Calculated properties

r2SCAN + SOC predicts that LiEu4(CN2)3I3 (P63/mmc) has a magneto-crystalline anisotropy energy density K_MCA of -0.72 MJ/m³ and an E_MCA of -0.37 meV per magnetic atom. r2SCAN + SOC gives Nb4Fe5Zn (P4/mmm) a magneto-crystalline anisotropy energy density K_MCA of 0.19 MJ/m³ and an E_MCA of 0.033 meV per magnetic atom. r2SCAN + SOC predicts that RhMn3P2 (Pmc2_1) has a magneto-crystalline anisotropy energy density K_MCA of 1.00 MJ/m³, an E_MCA of 0.17 meV per magnetic atom, an anisotropy field of 4.0 T, a magnetic hardness parameter √(K/(μ₀M_s²)) of 1.78 and a theoretical (BH)_max of 79 kJ/m³. r2SCAN + SOC gives MnFeZn2 (P4mm) a magneto-crystalline anisotropy energy density K_MCA of -0.98 MJ/m³ and an E_MCA of -0.17 meV per magnetic atom. r2SCAN + SOC gives Au2Pd6Fe (C2/m) a magneto-crystalline anisotropy energy density K_MCA of 0.13 MJ/m³ and an E_MCA of 0.11 meV per magnetic atom. r2SCAN + SOC gives Pt3Pd13 (Amm2) a magneto-crystalline anisotropy energy density K_MCA of 0.22 MJ/m³ and an E_MCA of 0.021 meV per magnetic atom. r2SCAN + SOC predicts that Ni2Rh2Zn (C2/m) has a magneto-crystalline anisotropy energy density K_MCA of 0.41 MJ/m³, an E_MCA of 0.040 meV per magnetic atom, an anisotropy field of 2.2 T, a magnetic hardness parameter √(K/(μ₀M_s²)) of 1.56 and a theoretical (BH)_max of 42 kJ/m³. r2SCAN + SOC gives Au8Mn2Mg (C2/m) a magneto-crystalline anisotropy energy density K_MCA of 0.17 MJ/m³ and an E_MCA of 0.097 meV per magnetic atom. r2SCAN + SOC predicts that Nb4FeNi (P4/mcc) has a magneto-crystalline anisotropy energy density K_MCA of -1.25 MJ/m³ and an E_MCA of -0.74 meV per magnetic atom. r2SCAN + SOC predicts that TiMnRh6 (P4/mmm) has a magneto-crystalline anisotropy energy density K_MCA of -0.81 MJ/m³ and an E_MCA of -0.56 meV per magnetic atom. r2SCAN + SOC predicts that Rh4NiV5 (Pmmm) has a magneto-crystalline anisotropy energy density K_MCA of 0.034 MJ/m³ and an E_MCA of 0.0093 meV per magnetic atom. r2SCAN + SOC gives MnTi3N (Cmcm) a magneto-crystalline anisotropy energy density K_MCA of 0.037 MJ/m³ and an E_MCA of 0.016 meV per magnetic atom.